Simulation summary

rev-vdW-DF2 predicts that Si3H8* dissociation to SiH3SiH2SiH2* + H* on the (110) face of Si-terminated Mo3Si carrying 3.7 N(CH3)2 per nm² (1.35 nm² cell) (remark: this method missed its lab check on clean surfaces' barriers; the layer rearranges into a higher form than its reference, and a lower one may exist; the search may have missed a lower arrangement of the layer) has a reverse reaction barrier with respect to separately adsorbed products of 0.55 eV, a transition-state level on the energy profile, with the gas-phase reactant as zero of -1.25 eV and a change in apparent activation energy relative to the clean surface, both measured from the gas phase of 0.73 eV.